DFT results

formula	space group	case	functional	remark	result	experiment
HfAgZn	-	(112̄0) surface slab, thickness ≈ 9 Å, In substituted for the outermost Ag	HISS	-	electronic DOS in a window of about ±0.2 eV centered on the Fermi energy 0.425 states/eV per atom	-
Cu₄Zn₈Sn	C2/m	neutral Zn-site vacancy (VZn) (14-fold site), cell size N_atoms = 26	r²SCAN+D3(BJ)	-	electronic DOS in a window of about ±0.4 eV centered on the Fermi energy 0.275 states/eV per atom	-
manganese selenide	I4̄m2	neutral Se-site vacancy (VSe), cell size N_atoms = 32	DFT (PBEsol)	-	calculated widest DOS gap near the Fermi level E_F 0.932 eV; calculated HOMO-LUMO gap 0.932 eV	undoped MnSe (NaCl type, Fm-3m): band gap = 2.5 eV
manganese disulfide	-	neutral Mn-site vacancy (VMn) in a sheet, cell size N_atoms = 36	mBEEF	-	total spin magnetic moment of the cell 29 μ_B; largest local magnetic moment (spin contribution) 3.223 μ_B	-
Ru₆Al₅P (001)	Immm	film thickness 18.8 Å	DFT (PBEsol)	-	electronic DOS in a window of about ±0.2 eV centered on the Fermi energy 0.755 states/eV per atom	-
Rh2O3(II)-type ferric oxide	-	Se-for-O substitution (SeO) (site 1 of 2), substitution level 1/24	r²SCAN+rVV10	-	largest local magnetic moment (spin contribution) 4.057 μ_B	-
CdHg₂Se₃ (010)	Cc	film thickness 19.5 Å	HISS	-	E_vac − E_VBM 6.09 eV	-
Ca₂LaYAl₄Si₄	C2/m	-	hybrid DFT (HSE06)	-	calculated energy band gap 0.00 eV	-
WInO₄ (010)	Cmmm	film thickness 7.0 Å	DFT (PBEsol)	-	surface energy per unit area 0.65 J/m^2	-
Sr₂Ca₃LaTe₆	C2/m	K-for-Sr substitution (KSr), substitution level 1/6	SG4	doubtful: it includes the strain energy of another functional's geometry	energy of substitution 0.98 eV	-
FrKCl₂ (112̄0)	R3̄m	film thickness 7.0 Å	PBEsol+SOC	-	surface energy per unit area 0.22 J/m^2	-
LaPd₂GaGe (100)	P4/nmm	film thickness 6.5 Å	r²SCAN+rVV10	-	electronic DOS in a window of about ±0.2 eV centered on the Fermi energy 0.662 states/eV per atom	-